Calculated properties

MACE-MPA-0 (machine-learned potential) run on CoAl₆Ge₂ (space group P-62c) finished: formation energy = -0.01 eV atom⁻¹
MACE-MPA-0 (machine-learned potential) run on Eu₂O₂S (space group P-3m1) finished: formation energy = -2.57 eV atom⁻¹